monoclinic HfO2 [P21/c], Pd on Hf's site, net spin 2 μB at charge +2 and 1 μB at charge +1 by DD-r2SCAN + one-dimensional multiphonon theory with HSE06 coupling (remark: the host also self-traps holes; such values missed their lab check badly, and real capture can be far faster) => direct NMP hole capture cross section, 300 K, charge state +1 1.1e-17 cm²
hexagonal GaN, point defect Rh_Ga, net spin 2 μB at charge 0 and 3 μB at charge -1 by HSE06 + one-dimensional multiphonon theory (remark: from an extrapolated curve; other routes probably dominate; depends on where the coupling is taken; such values missed their lab check badly, and real capture can be far faster) => direct NMP hole capture cross section, 300 K, charge state -1 1.8e-21 cm², direct NMP hole capture cross section, 150 K, charge state -1 4.9e-22 cm², direct NMP hole capture cross section, 450 K, charge state -1 1.1e-20 cm², hole capture coefficient Cp at room temperature by direct multiphonon capture, initial charge state -1 1.8e-14 cm³/s, Ea of the hole-capture cross-section σp(T) around 300 K (initial charge state q = -1) 0.09 eV
4H-SiC [P63mc], Cd on Si's site, on the hexagonal site of Si, net spin 1 μB at charge -1 and 0 μB at charge -2 by DD-r2SCAN + one-dimensional multiphonon theory with HSE06 coupling (remark: from an extrapolated curve; other routes probably dominate; such values missed their lab check badly, and real capture can be far faster) => direct NMP hole capture cross section, 300 K, charge state -2 1.3e-19 cm²